Q: What does DFT (LDA) give for Se on the O site in cubic perovskite SrSiO3 (1 in 24) (remark: doubtful: it includes the strain energy of another functional's geometry)?
A: The substitution energy is 8.31 eV.